DyZn₅(101̄0) slab (space group P6/mmm), terminated by a half-occupied layer of Zn over 2 Zn and, on the other side, terminated by a half-occupied layer of Zn over DyZn by DFT-r2SCAN => average surface energy 1.40 J m⁻², average tensile surface stress (τ11 + τ22)/2 1.0 N/m
AlAs, antisite arsenic on the aluminum sublattice (AsAl) by DFT-HSE06 => zero-phonon line for hole capture in charge state 0 1.15 eV, Franck-Condon shift dFC for capture of a hole by a center of charge 0 0.20 eV, average phonon energy ⟨ħω⟩ for hole trapping at a defect of charge 0 38 meV, lower limit on the Huang–Rhys factor for hole capture by a center of charge 0 5.3, classical barrier ΔEb for non-radiative hole capture in the 0 charge state 1.14 eV, luminescence band maximum for radiative capture of a hole by the defect with charge 0 0.95 eV
delta-Sb₂Te by r2SCAN+rVV10 => formation energy -0.07 eV per atom
CaCr₂(PO₄)₂(001) slab (space group P1̄), terminated by a half-occupied layer of Cr over O and O, from the bulk band edges by r2SCAN+U => ionization potential (IP) 5.12 eV
CsCl-type RuAl, Ti as a dilute alloying solute by DFT-r2SCAN (remark: it replaces Al; with a chemical potential of -1.42 eV for the replaced atom) => solution energy relative to the elemental solute -2.08 eV
D019 Ni₃Sn(0001) slab, terminated by Ni₃Sn over Ni₃Sn by DFT-r2SCAN => outward relaxation of surface Ni atoms relative to the slab center -0.08 Å, outward relaxation of surface Sn atoms relative to the slab center 0.18 Å
kutnahorite (CaMn(CO₃)₂), (0001) surface plane, terminated by a half-occupied layer of Mn over CO₃ by r2SCAN+U => surface energy γ 0.88 J m⁻²
ordered GaSb₀.₅P₀.₅ (space group I4̄2d), oxygen substituting for phosphorus (OP) by r2SCAN with HSE06 band edges => trap level Et − Ev (-/+) 0.63 eV, trap depth Ec − Et (-/+) 0.97 eV